Calculated properties

Crystal  Space group  System  Functional  Remark  Result  experiment
Al2AsP  P3m1  neutral Al-site vacancy (VAl) (next to 3 As and 1 P), 36-atom host supercell  PBE  doubtful  total spin moment ms of the cell 0.250 μ_B; largest local magnetic moment (spin contribution) 0.052 μ_B  -
Al4As3P  Pm  -  LDA  -  cell volume per atom 22.5 Å^3/atom  -
Y4ClF3  -  two-dimensional (2D) nanosheet  SevenNet-0 (machine-learned potential)  -  E_form -2.27 eV/atom  -
aluminum arsenide  -  (001) surface slab, ~8 Å thick  WC  -  near-Fermi-level density of states (DOS, window half-width ≈ 0.2 eV) 0.533 states/eV per atom  -
Hf4TiC5  C2/m  Sc substituting for Hf (site 2 of 2), 1 in 12  PBEsol  -  energy of substitution 1.09 eV  -
Al2CuSiN4  P-6m2  -  PET-MAD-S 1.6 (machine-learned potential)  -  cell volume per atom 9.9 Å^3/atom  -
PdCoFe  P3m1  -  PBE  -  near-Fermi-level density of states (DOS, window half-width ≈ 0.4 eV) 1.146 states/eV per atom; spin polarization around the Fermi energy -61.02 %; largest local magnetic moment (spin contribution) 2.717 μ_B  -
InScN2  Pmm2  -  HSE06  -  theoretical maximum gap around the Fermi energy 2.522 eV; theoretical HOMO-LUMO gap 2.522 eV  -
tetragonal thallium monosulfide  I4/mcm  -  PBEsol  -  E_form -0.22 eV/atom  formation enthalpy -52.72 kJ/mol (298 K)
In4TeSeS2  Cm  -  vdW-DF-cx  -  cell volume per atom 29.9 Å^3/atom  -
Ga6ZnAgHf4  C2/m  -  PBE  -  near-Fermi-level density of states (DOS, window half-width ≈ 0.4 eV) 0.496 states/eV per atom  -
PtWTa2Si2Ge2  Pm  -  PBE  -  E_form -0.06 eV/atom  -
wurtzite mercuric telluride  -  (10-10) surface, 4.0 Å thin film  PBEsol  -  surface energy γ 0.15 J m⁻²  -
Li8H6O6BrCl  Pm  -  r2SCAN+D3(BJ)  -  effective mass of electrons 0.57 m_e  -
CoI2  P-3m1  sheet, 1 layer  LDA  -  vacuum work function 4.83 eV  -
quartz (silicon dioxide)  P3221  (0001) surface, 9.1 Å thin film  r²SCAN  doubtful: it includes the strain energy of another functional's geometry  surface energy γ 2.57 J m⁻²  SiO2 (quartz, P3121): mean surface energy 0.78 J/m² (powder)
IrSrBaO4  I4mm  -  r2SCAN+rVV10  doubtful  near-Fermi-level density of states (DOS, window half-width ≈ 0.4 eV) 0.420 states/eV per atom  -
Ca3MnO4  C2/m  (010) surface, 5.0 Å film  MACE-MPA-0+D3(BJ) (machine-learned potential)  -  surface energy γ 1.76 J m⁻²  -
Si3Ge2Sn  P3m1  (11-20) surface, 4.0 Å film, hydrogen-capped  PBEsol  -  CBM depth below vacuum 2.97 eV  -
dhcp Pd  P63/mmc  (0001) surface, 15.8 Å film  PBEsol  -  near-Fermi-level density of states (DOS, window half-width ≈ 0.2 eV) 2.234 states/eV per atom  -
Al3PAs2  I-4m2  (100) surface, 4.0 Å thin film  HSE06@PBE  -  CBM depth below vacuum 3.38 eV  -
ZrWS2Te2  P-6m2  Sb atom occupying a Te lattice site (SbTe), sublattice concentration 1/8  optB88-vdW  doubtful  near-Fermi-level density of states (DOS, window half-width ≈ 0.4 eV) 0.546 states/eV per atom  -
MgCdS2  P4/mmm  -  HSE03  -  theoretical energy gap 1.02 eV  -
AuRbI3  C2/m  (100) surface, 11.7 Å thin film  PBEsol  -  CBM depth below vacuum 4.38 eV  -
2H-silicon carbide  P63mc  neutral Si-on-C antisite defect (SiC), 36-atom supercell, C-rich conditions  PBE+D3(BJ)  doubtful: it includes the strain energy of another functional's geometry  E_f 4.53 eV  -
Pt6GeGa2  P-6  -  optB88-vdW  -  cell volume per atom 16.0 Å^3/atom  -
PtPdTe2Se2  P3m1  S atom occupying a Se lattice site (SSe) (next to 3 Pt), 25% S doping  PBEsol  -  unit-cell parameter a 3.887 Å; lattice constant c 9.735 Å; mean dopant-site bond length (CN = 3) 2.505 Å; change in average atomic volume -1.819 %  -
B19 IrMo  Pmma  (001) surface, 14.4 Å thin film  PBEsol  -  surface energy γ 2.79 J m⁻²  -
matlockite-type SrFCl  -  -  PBEsol+D3(BJ)  -  theoretical maximum gap around the Fermi energy 5.769 eV; theoretical HOMO-LUMO gap 5.769 eV  -
Ga3InSe2S2  P3m1  -  PBE+D3(BJ)  -  E_form -0.60 eV/atom  -
HfTiCN  P4/mmm  neutral C-on-N antisite defect (CN), biaxially strained by +0.5% in the (001) plane (ordered-cell indices), supercell of 32 atoms  PBE  -  average nearest-neighbor outward relaxation at the defect site -0.015 Å; maximum host-atom displacement 0.056 Å  -
β-silicon nitride  -  -  PBE0@PBE  -  theoretical energy gap 6.48 eV  Si3N4 (amorphous): band gap 5.0 eV (stoichiometric)